Computed values

Sc$_{2}$AsBi (#166) by r2SCAN => density ρ 6.554 g/cm³, mean nearest-neighbour distance 2.822 Å, a-axis length 4.026 Å, c 20.24 Å, average distance d$_{avg}$ from Bi to the 6 nearest atoms 2.984 Å
TiBrClI$_{2}$ (#65), (2,2) superlattice by rev-vdW-DF2 => formation energy from the elements -1.31 eV per atom
NiCoPdPt$_{3}$Ge$_{6}$ (#6) by LDA (remark: doubtful: it includes the strain energy of another functional's geometry) => formation energy from the elements -0.35 eV per atom
Cu$_{3}$Ni$_{4}$Mn (#123) by PET-OMat-S (machine-learned potential) => Hill shear modulus 69.68 GPa, Young's modulus (Voigt–Reuss–Hill average) 176.5 GPa, C11 177.7 GPa, C12 88.08 GPa, C13 107.8 GPa, C33 171.6 GPa
Al$_{2}$Fe$_{6}$N (#123) by PBEsol => density ρ 6.964 g/cm³, mean nearest-neighbour distance 2.146 Å, a-axis length 3.714 Å, c 6.966 Å, average distance d$_{avg}$ from Al to the 12 nearest atoms 2.574 Å
CoCr$_{3}$Ta$_{2}$ (#166) by r2SCAN (remark: doubtful: it includes the strain energy of another functional's geometry) => formation energy from the elements 0.04 eV per atom
CuBSeS (#24), (1,1) superlattice by r2SCAN => energy at which optical absorption first reaches 10 per micrometre 2.936 eV, reflectivity R(λ = 589 nm) 27.94 %, real part of the complex refractive index at 589 nm 3.243, k at 589 nm 0.004, real part of the complex refractive index at 193 nm 2.808, k at 193 nm 1.421
Pt$_{2}$NbHfSi$_{2}$ (#31) by PET-MAD-S 1.6 (machine-learned potential) => Θ$_{D}$ (elastic) 335.9 K
marcasite-type OsN$_{2}$ by MS-B86bl => formation energy from the elements 0.80 eV per atom
Ti2CdAu (P21/m), 2 + 2 superlattice by r2SCAN => average distance d$_{avg}$ from Au to the 14 nearest atoms 3.025 Å, average distance d$_{avg}$ from Cd to the 14 nearest atoms 3.049 Å
YLaN$_{2}$ (#129), (4,4) superlattice by PBEsol => volume per atom 16.3 Å3/atom
BiGd$_{4}$SbO$_{4}$ (#59), (2,2) superlattice by r2SCAN => longitudinal sound speed in the polycrystalline material 3.825 km/s, polycrystalline transverse sound velocity 2.057 km/s, Θ$_{D}$ (elastic) 249.6 K
Sn$_{2}$Ir (#225) by AM05 => reflectivity R(λ = 589 nm) 50.92 %, real part of the complex refractive index at 589 nm 2.389, k at 589 nm 2.826, real part of the complex refractive index at 193 nm 1.306, k at 193 nm 2.580
PdSr$_{3}$Ba$_{2}$ (#71) by r2SCAN => a-axis length 4.503 Å, b 6.053 Å, c 22.51 Å, density ρ 3.486 g/cm³, mean nearest-neighbour distance 3.492 Å, average distance d$_{avg}$ from Pd to the 6 nearest atoms 3.042 Å
ordered Mg$_{0.5}$Cd$_{0.5}$At$_{2}$ (#17), (4,4) superlattice by PBEsol => formation energy from the elements -0.76 eV per atom
Cd$_{3}$Mg$_{3}$S$_{2}$Te$_{4}$ (#8) by PBEsol => formation energy from the elements -0.74 eV per atom